Simulation summary

InGa2AlS6 (space group Cm, no. 8)
functional: HSE06@PBE
theoretical energy gap: 2.0 eV

CSi11 (space group Cm, no. 8)
functional: PET-MAD-S 1.6 (machine-learned potential)
enthalpy of formation: 0.1 eV per atom

Rb3TaNb2O9 (space group Cm)
functional: GGA-PBEsol
hole effective mass mh* harmonically averaged over directions: 1.862 m0

beta-cristobalite-type GeO2 (space group I-42d, no. 122)
functional: revPBE+D3(BJ)
theoretical smallest valence-to-conduction band gap at the same k-point: 4.025 eV
measured: GeO2 (rutile, P42/mnm): band gap 4.68 eV

Li2Ca4ZnCd (space group R-3m, no. 166), +3% biaxial strain in the (0001) plane
functional: PET-MAD-S 1.6 (machine-learned potential)
elastic strain energy: 8.773 meV per atom
mean in-plane stress (negative in compression): 1.605 GPa

Li2RbBiI6 (space group Fm-3m, no. 225)
functional: PBE0
theoretical smallest valence-to-conduction band gap at the same k-point: 3.961 eV

SrHf3O6 (space group P4/mmm), on the lattice of SrTi3O6
functional: PBEsol+U
mean density of states in a window of roughly ±0.2 eV centred on EF: 0.450 states/eV per atom

LaZn3C2 (space group P6/mmm, no. 191)
functional: GGA-PBE
unit-cell edge length a: 5.424 Å
lattice constant c: 3.305 Å
ρ: 7.079 g/cm³
average distance from each atom to its closest neighbor: 2.419 Å

Cs2RbInF6 (space group Fm-3m, no. 225), -1.5% uniaxial strain along [111]
functional: GGA-PBEsol
remark: doubtful
hole effective mass mh* harmonically averaged over directions: 1.785 m0

GeSi3 (space group P2_1/m, no. 11), at 3 GPa
functional: GGA-PBE
maximum first-shell bond length around germanium: 2.415 Å
ΔV/V: -3.339 %

Ti2CO2 (space group I-4m2, no. 119), at 12 GPa
functional: GGA-PBEsol
unit-cell edge length a: 3.221 Å
lattice constant c: 10.60 Å
ρ: 4.221 g/cm³
average distance from each atom to its closest neighbor: 1.858 Å
min. C–1NN distance: 2.001 Å
maximum first-shell bond length around carbon: 2.001 Å

NbSi3C4 (space group P3m1, no. 156)
functional: MACE-MPA-0 (machine-learned potential)
lowest optical phonon frequency at Γ (imaginary shown as negative): 98.75 cm⁻¹

SiIn (space group I-4m2, no. 119)
functional: GGA-PBEsol
cell volume per atom: 21 Å³/atom

SbPF10 (space group P-1, no. 2)
functional: PBE+D3
theoretical energy gap: 4.1 eV

Cd3ZnS4 (space group Pm, no. 6), -0.5% biaxial strain in the (001) plane
functional: GGA-PBEsol
maximum first-shell bond length around cadmium: 2.538 Å
out-of-plane strain normal to (001): 0.424 %

Cu4InAu3Sn4 (space group P4mm, no. 99)
functional: GGA-PBE
mean density of states in a window of roughly ±0.4 eV centred on EF: 0.331 states/eV per atom